{"formula": "Fe8 V4 Y1", "sg": "I4/mmm, tetragonal", "xc": "r²SCAN", "smallest iron–iron separation d_min [Å]": 2.37, "smallest vanadium–vanadium separation d_min [Å]": 2.44, "nearest-neighbour bond length d(Y–Fe) [Å]": 3.08}
{"formula": "Ir1 Mg4 Ru1 Sn2", "sg": "P6̄m2, hexagonal", "xc": "r²SCAN", "nearest-neighbour bond length d(Ir–Sn) [Å]": 2.62, "nearest-neighbour bond length d(Ru–Sn) [Å]": 2.62, "nearest-neighbour bond length d(Mg–Ir) [Å]": 2.81, "nearest-neighbour bond length d(Mg–Ru) [Å]": 2.81}
{"formula": "Ag3 Cl7 Ru1", "sg": "Cm, monoclinic", "xc": "r2SCAN+rVV10", "nearest-neighbour bond length d(Ru–Cl) [Å]": 2.32, "nearest-neighbour bond length d(Ag–Cl) [Å]": 2.53}
{"formula": "Bi1 O6 Pt1 Sr2", "sg": "C2/m, monoclinic", "xc": "r²SCAN", "nearest-neighbour bond length d(Pt–O) [Å]": 1.94, "nearest-neighbour bond length d(Bi–O) [Å]": 2.05, "nearest-neighbour bond length d(Sr–O) [Å]": 2.44}
{"formula": "Ag2 Au4 Ba1", "sg": "I4/mmm, tetragonal", "xc": "r²SCAN", "smallest silver–silver separation d_min [Å]": 2.75, "smallest gold–gold separation d_min [Å]": 2.85, "nearest-neighbour bond length d(Ba–Au) [Å]": 3.18}
{"formula": "Cu5 Ga1 Si1", "sg": "Cmcm, orthorhombic", "xc": "r²SCAN", "nearest-neighbour bond length d(Cu–Ga) [Å]": 2.34, "nearest-neighbour bond length d(Cu–Si) [Å]": 2.37}
{"formula": "Na3 O7 Si2 Yb1", "sg": "P6₃/m, hexagonal", "xc": "r²SCAN", "nearest-neighbour bond length d(Si–O) [Å]": 1.62, "nearest-neighbour bond length d(Yb–O) [Å]": 2.20, "nearest-neighbour bond length d(Na–O) [Å]": 2.25}
{"formula": "Ag3 Ca1 F12 Li4", "sg": "Im3̄, cubic", "xc": "r²SCAN", "nearest-neighbour bond length d(Li–F) [Å]": 1.97, "nearest-neighbour bond length d(Ag–F) [Å]": 2.10, "nearest-neighbour bond length d(Ca–F) [Å]": 2.59}